Computed values

Calculations on the reaction Ga-O-H* + Ti(OMe)4 → Ga-O-Ti(OMe)3* + MeOH (next cycle's ligand exchange; following O-H* + GaMe3 → O-GaMe2* + CH4 and then O-GaMe2* + H2O → O-GaMe(OH)* + CH4 and then O-GaMe(OH)* + H2O → O-Ga(OH)2* + CH4; the grafted Ga is bonded to one O and one OH of the surface) on α-cristobalite SiO₂(101) at a hydroxyl coverage of 4.9 nm⁻² (one OH per silanol Si) (1.63 nm² cell) with rev-vdW-DF2//r2SCAN+rVV10 (remark: r2SCAN+rVV10 missed its lab check on barriers; other bonds change too; the reference surface relaxed to a lower form; the starting fragment isn't quite the equation's) yield an intrinsic activation energy (adsorbed state to transition state) of 0.42 eV and an overall ΔE‡ including the desorption step (greatest rise from any state to any that follows it) of 1.32 eV.